Calculated properties

Formula; Symmetry; System; Theory; Remark; Result
hafnium titanate; #26; -1.5% biaxial strain in the (100) plane; PET-OMAD-S (machine-learned potential); -; cell volume per atom 17.8 Å³ per atom
InSbNAs; P3m1; on the lattice of InGaNAs; DFT (LDA); -; electronic density of states near the Fermi level (within about 0.2 eV) 0.351 states/eV per atom
CeB3C3; #160; -; PET-OMat-S (machine-learned potential); without LO-TO splitting; highest Γ-point phonon frequency 1259 cm-1
Ca2F3Cl; #160; at 6 GPa; DFT-PBEsol; -; average electron effective mass 0.60 m_e